Calculated properties

r2SCAN gives CsAuZnTe2 in Cmme an E$_{form}$ of -0.71 eV per atom.